Computed values

formula & symmetry & case & functional & remark & E$_f$(q = +3, E$_F$ = E$_{VBM}$) [eV] & E$_f$(q = +2, E$_F$ = E$_{VBM}$) [eV] & E$_f$(q = +1, E$_F$ = E$_{VBM}$) [eV] & E$_f$(q = 0, E$_F$ = E$_{VBM}$) [eV] & E$_f$(q = -1, E$_F$ = E$_{VBM}$) [eV] & E$_f$(q = -2, E$_F$ = E$_{VBM}$) [eV] \\
\hline
hexagonal La$_2$O$_3$ & P$\bar{3}$m1 & chromium atom occupying a lanthanum lattice site, in the growth that favours it most, with chemical potentials relative to the elements of -4.63 eV for Cr and -7.05 eV for La & r2SCAN with HSE06 band edges & not checked against measurements & -3.67 & -2.25 & -0.59 & 2.53 & 5.71 & 10.40 \\